DFT results

[rev-vdW-DF2] CH3CNC* on the Ni-terminated δ-Ni2Si(100) surface (axes b < a < c): net Bader charge of the adsorbate = -1.34 e, ΔΦ (after minus before adsorption) at one adsorbate per 1.05 nm² = -0.16 eV, highest harmonic wavenumber of the adsorbate = 3024 1/cm
[rev-vdW-DF2] Ta(N(CH3)2)2(NH3) adsorbed on N-terminated ε-TaN(10-11): net Bader charge of the adsorbate = 0.06 e, ΔΦ (after minus before adsorption) at one adsorbate per 1.12 nm² = -1.51 eV, highest harmonic wavenumber of the adsorbate = 3398 1/cm
[r2SCAN+rVV10] CoCp2 adsorbed on bare Ir(111), coverage 0.98 × 10¹⁴ cm⁻², molecular state (remark: partly dissociated, with a bond stretched by over 18%): net Bader charge of the adsorbate = -0.05 e, work function change upon adsorption = -1.82 eV, size of the Hirshfeld-partitioned spin moment on the adsorbed species = 0.00 Bohr magnetons
[rev-vdW-DF2] CH2 adsorbed on Si-terminated CoSi2(111): net Bader charge of the adsorbate = -0.87 e, ΔΦ (after minus before adsorption) at one adsorbate per 1.12 nm² = -0.15 eV, highest harmonic wavenumber of the adsorbate = 3051 1/cm
[r2SCAN+rVV10] HBr at the mono-H-terminated Si(110) surface, one H per topmost Si, coverage 0.80 × 10¹⁴ cm⁻², molecular state: net Bader charge of the adsorbate = -0.02 e, shift in the local vacuum level above the surface upon adsorption = 0.24 eV
[rev-vdW-DF2] NiO(dmap) adsorbed on Ni(111), dmap: 1-dimethylamino-2-propoxide: net Bader charge of the adsorbate = -0.68 e, ΔΦ (after minus before adsorption) at one adsorbate per 0.85 nm² = -1.91 eV, highest harmonic wavenumber of the adsorbate = 3040 1/cm
[rev-vdW-DF2] cyclo[CCHCHCHCH] adsorbed on Si-terminated Mo5Si3(110): net Bader charge of the adsorbate = -1.38 e, ΔΦ (after minus before adsorption) at one adsorbate per 1.01 nm² = -0.54 eV, highest harmonic wavenumber of the adsorbate = 3132 1/cm
[rev-vdW-DF2] CCCC adsorbed on the Rh (211) facet: net Bader charge of the adsorbate = -1.04 e, ΔΦ (after minus before adsorption) at one adsorbate per 1.07 nm² = 0.12 eV, highest harmonic wavenumber of the adsorbate = 1139 1/cm